With r²SCAN, we obtain for AlGa7N5As3 in #156 an electronic DOS in a window of about ±0.4 eV centered on the Fermi energy of 0.074 states/eV per atom, a G_VRH of 60.29 GPa, a Young's modulus (Voigt–Reuss–Hill average) of 155.2 GPa, a C11 of 195.6 GPa, a C12 of 93.25 GPa and a C13 of 63.60 GPa. With SOGGA, we obtain for Sn3Si11 in #119 an electronic DOS in a window of about ±0.4 eV centered on the Fermi energy of 0.077 states/eV per atom. With rVV10, we obtain for Mo3HfS6Te2 in #156 an electronic DOS in a window of about ±0.4 eV centered on the Fermi energy of 0.214 states/eV per atom. Calculations on ZrHfFe2Mn2Si4 in #21 with r2SCAN+rVV10 yield an electronic DOS in a window of about ±0.4 eV centered on the Fermi energy of 0.421 states/eV per atom, a degree of spin polarisation around E_F of 16.89 % and a largest local spin magnetic moment μ_spin of 2.780 μB. With v2-sregTM, we obtain for HgMg6O7 in #139 an electronic DOS in a window of about ±0.4 eV centered on the Fermi energy of 0.027 states/eV per atom. With WC, we obtain for GaNbZr in #139 an electronic DOS in a window of about ±0.4 eV centered on the Fermi energy of 0.791 states/eV per atom. With GAM, we obtain for Sn4Ge7Si in P3m1 (-3% biaxial strain in the (0001) plane, other dimensions held) (remark: doubtful) an electronic DOS in a window of about ±0.4 eV centered on the Fermi energy of 0.163 states/eV per atom. With r2SCAN+D4, we obtain for La6AsPSe4 in #12 an electronic DOS in a window of about ±0.4 eV centered on the Fermi energy of 0.482 states/eV per atom. With optB88-vdW, we obtain for W3ZrS7Se in #156 an electronic DOS in a window of about ±0.4 eV centered on the Fermi energy of 0.398 states/eV per atom. With SG4, we obtain for Mo3Ti3C4N2 in #99 (lattice fixed to that of Ti3Ta3C4N2) an electronic DOS in a window of about ±0.4 eV centered on the Fermi energy of 0.499 states/eV per atom. Calculations on GaIrO4 in #109 with LDA yield an electronic DOS in a window of about ±0.4 eV centered on the Fermi energy of 0.365 states/eV per atom. Calculations on Mg4CuAl in I422 with TM yield an electronic DOS in a window of about ±0.4 eV centered on the Fermi energy of 0.372 states/eV per atom. Calculations on NiPt3Au4 in R-3m with GGA-PBEsol yield an electronic DOS in a window of about ±0.4 eV centered on the Fermi energy of 0.933 states/eV per atom, a degree of spin polarisation around E_F of -20.60 %, an ω_max(Γ) of the simulation cell of 195.9 1/cm, a largest local spin magnetic moment μ_spin of 0.448 μB and an excess enthalpy over a mechanical mixture of R-3m PtAu and R-3m NiAu of -7.849 meV per atom. With optB88-vdW, we obtain for Cu2Ag2Sr3P4 in #164 an electronic DOS in a window of about ±0.4 eV centered on the Fermi energy of 0.387 states/eV per atom. With HSE, we obtain for CaMnRhP2 in I-4m2 an electronic DOS in a window of about ±0.4 eV centered on the Fermi energy of 0.288 states/eV per atom. With GGA-PBEsol, we obtain for RuCo2NiSi8 in P4/mmm (remark: doubtful) an electronic DOS in a window of about ±0.4 eV centered on the Fermi energy of 0.351 states/eV per atom.